Computed values

[transition-state theory on r²SCAN+rVV10] H-covered Ge(001)-2×1, reaction Si3H8(g) + H* → SiH3* + Si2H6(g) (exchange with a surface group; the molecule's Si atom gives one of its own H atoms to the leaving group, and takes the surface's) at a surface Ge atom, 2.56 nm² cell (remark: not checked against measurements; a higher saddle may lie on the way): log10 of the rate of crossing the barrier in s⁻¹ (from the gas at 1 Torr, per free site, 300 °C) = -11.8, log10 of the rate of crossing the barrier in s⁻¹ (from the gas at 1 Torr, per free site, 400 °C) = -9.9, log10 of the rate of crossing the barrier in s⁻¹ (from the gas at 1 Torr, per free site, 500 °C) = -8.4, log10 of the rate constant of crossing the barrier in s⁻¹ (from the adsorbed state, 300 °C) = -3.4, log10 of the rate constant of crossing the barrier in s⁻¹ (from the adsorbed state, 400 °C) = -1.0, log10 of the rate constant of crossing the barrier in s⁻¹ (from the adsorbed state, 500 °C) = 0.8
[transition-state theory on RPBE//r²SCAN+rVV10] Si0.5Ge0.5(100)-(2×1), with one H on each dimer atom, etch step (*Si)2(*SiH)GeH + Cl2(g) → (*Si)2GeHCl + *SiHCl (Cl2 breaking the Ge-Si dimer bond), at a site where one Ge atom starts bonded to H at 1.54, Si at 2.40, Si at 2.41, Si at 2.44 Å, 1.22 nm² cell (remark: r2SCAN+rVV10 missed its lab check on barriers; a lower path may exist; one random arrangement of the alloy): log10 of the rate of crossing the barrier in s⁻¹ (from the gas at 1 Torr, per free site, 25 °C) = -5.0, log10 of the rate of crossing the barrier in s⁻¹ (from the gas at 1 Torr, per free site, 250 °C) = -1.6, log10 of the rate of crossing the barrier in s⁻¹ (from the gas at 1 Torr, per free site, 600 °C) = 0.4
[transition-state theory on rev-vdW-DF2//r²SCAN+rVV10] dimerized Si(100)-(2×1), θ(H) = 1 ML, one H on every dimer atom, reaction Si-H* + HfCl4 → Si-Cl* + HfHCl3 (ligand's swap with surface hydrogen), 1.18 nm² cell (remark: not checked against measurements; the products lie above the transition state): log10 of the rate of crossing the barrier in s⁻¹ (from the gas at 1 Torr, per free site, 100 °C) = -9.4, log10 of the rate of crossing the barrier in s⁻¹ (from the gas at 1 Torr, per free site, 200 °C) = -7.3, log10 of the rate of crossing the barrier in s⁻¹ (from the gas at 1 Torr, per free site, 300 °C) = -5.9, log10 of the rate of crossing the barrier in s⁻¹ (from the gas at 1 Torr, per free site, 400 °C) = -4.9, log10 of the rate constant of crossing the barrier in s⁻¹ (from the adsorbed state, 100 °C) = -2.5, log10 of the rate constant of crossing the barrier in s⁻¹ (from the adsorbed state, 200 °C) = 0.5
[transition-state theory on rev-vdW-DF2//r²SCAN+rVV10] amorphous SiO2 with 4.1 OH per nm², etch step (*O)3Si(OH) + HF(g) → (*O)3SiF + H2O(g) (HF replacing OH, with a neighbouring group of the surface as the proton's relay), at a site where one Si atom starts bonded to O at 1.60, O at 1.63, O at 1.64, O at 1.64 Å, 1.45 nm² cell (remark: r2SCAN+rVV10 missed its lab check on barriers; one patch of a glass that a learned potential made; one site of one small amorphous model; the surface is metastable, as it has a lower form): log10 of the rate of crossing the barrier in s⁻¹ (from the gas at 1 Torr, per free site, 25 °C) = -13.8, log10 of the rate of crossing the barrier in s⁻¹ (from the gas at 1 Torr, per free site, 250 °C) = -7.3, log10 of the rate of crossing the barrier in s⁻¹ (from the gas at 1 Torr, per free site, 600 °C) = -3.8, log10 of the rate constant of crossing the barrier in s⁻¹ (from the adsorbed state, 25 °C) = -11.8, log10 of the rate constant of crossing the barrier in s⁻¹ (from the adsorbed state, 250 °C) = -1.7, log10 of the rate constant of crossing the barrier in s⁻¹ (from the adsorbed state, 600 °C) = 3.6
[transition-state theory on r²SCAN+rVV10] adsorbate-free Ir(111), etch step CHF3(g) → CHF2 (on 1 Ir) + F (on 1 Ir) (CHF3 breaking its C-F bond), 1.02 nm² cell (remark: not checked against measurements; a structure isn't fully relaxed): log10 of the rate of crossing the barrier in s⁻¹ (from the gas at 1 Torr, per free site, 25 °C) = -24.7, log10 of the rate of crossing the barrier in s⁻¹ (from the gas at 1 Torr, per free site, 250 °C) = -12.9, log10 of the rate of crossing the barrier in s⁻¹ (from the gas at 1 Torr, per free site, 600 °C) = -6.3, log10 of the rate constant of crossing the barrier in s⁻¹ (from the adsorbed state, 25 °C) = -18.7, log10 of the rate constant of crossing the barrier in s⁻¹ (from the adsorbed state, 250 °C) = -5.3, log10 of the rate constant of crossing the barrier in s⁻¹ (from the adsorbed state, 600 °C) = 1.8
[transition-state theory on HSE06-D3(BJ)//r²SCAN+rVV10] chlorinated α-Al2O3(0001), with 5.1 terminal Cl and 5.1 bridging OH per nm², etch step *AlCl + *OH + HCl(g) → *AlCl-Cl + H2O(g) (HCl turning OH into H2O), 1.37 nm² cell (remark: not checked against measurements): log10 of the rate of crossing the barrier in s⁻¹ (from the gas at 1 Torr, per free site, 25 °C) = -18.5, log10 of the rate of crossing the barrier in s⁻¹ (from the gas at 1 Torr, per free site, 250 °C) = -9.7, log10 of the rate of crossing the barrier in s⁻¹ (from the gas at 1 Torr, per free site, 600 °C) = -4.9, log10 of the rate constant of crossing the barrier in s⁻¹ (from the adsorbed state, 25 °C) = -11.6, log10 of the rate constant of crossing the barrier in s⁻¹ (from the adsorbed state, 250 °C) = -1.5
[transition-state theory on r²SCAN+rVV10] adsorbate-free β-Si3N4(10-10), etch step *NH + HBr(g) → Br (on 1 Si) + *NH-H (HBr splitting its H-Br bond; once the site has reacted with 1 HBr), 1.32 nm² cell (remark: not checked against measurements; a barrierless path may exist): log10 of the rate of crossing the barrier in s⁻¹ (from the gas at 1 Torr, per free site, 600 °C) = 4.3, log10 of the rate constant of crossing the barrier in s⁻¹ (from the adsorbed state, 25 °C) = 11.2, log10 of the rate constant of crossing the barrier in s⁻¹ (from the adsorbed state, 250 °C) = 11.5, log10 of the rate constant of crossing the barrier in s⁻¹ (from the adsorbed state, 600 °C) = 11.6